Computed values

crystal  system  functional  remark  Rice-Wang change in cleavage work per impurity atom (negative when embrittling), impurity at its minimum-energy site on either cleaved surface [eV]
Ti in the symmetric tilt Σ3(111)/[1-10] GB of fcc Cu  areal solute density 1/0.66 nm⁻²  DFT (PBEsol)  only its sign in r2SCAN was checked against measurements  -0.05
W at a Σ = 11 (113)[1-10] symmetric tilt GB in body-centred cubic Mo  areal solute density 1/0.99 nm⁻²  RPBE  only its sign in r2SCAN was checked against measurements  -0.02